1. Nb2Zr2HfO10 in R-3m, rhombohedral: MACE-MPA-0 (machine-learned potential) formation energy per atom -3.09 eV per atom
2. HgCs2GeCl6 in Amm2, orthorhombic, uniaxial strain ε = +1.5% along [001]: PBEsol V/N 29.5 A^3/atom
3. K2Se3 in Pnma, orthorhombic: LDA formation energy per atom -0.83 eV per atom
4. Mo2WNbS8 in Pmm2, orthorhombic: PBE+D3(BJ) formation energy per atom -1.03 eV per atom
5. Al6P3As2Sb in C2, monoclinic, +2.4% shear deformation between [010] and [001]: PBEsol directionally averaged hole effective mass (harmonic mean) 0.272 mₑ, strain energy 2.111 meV per atom, shear stress component 1.246 GPa
6. wurtzite InP in P63mc: LDA incompressibility 72 GPa [expt.: InP (cubic, F-43m): bulk modulus 71 GPa]
7. TiSiO4 in F-43m, cubic: PBE (remark: without LO-TO splitting) highest Γ-point phonon frequency 1053 cm-1
8. Bi2O3 in Fd-3m: rev-vdW-DF2 electron effective mass 0.59 mₑ
9. SnGeS3Se in Ima2, orthorhombic: SevenNet-0 (machine-learned potential) (remark: without LO-TO splitting) highest Γ-point phonon frequency 298 cm-1
10. NbAg3Se4 in P-43m, cubic: PBE+D3(BJ)-ATM C44 6.61 GPa
11. NbAs in I4_1md, tetragonal: r²SCAN Hill shear modulus 93.75 GPa, VRH Young's modulus 237.9 GPa, C11 288.2 GPa, C12 142.6 GPa, C13 116.0 GPa, C33 233.0 GPa
12. BiSi2NbO8 in I-4m2, tetragonal: PBE V/N 11.8 A^3/atom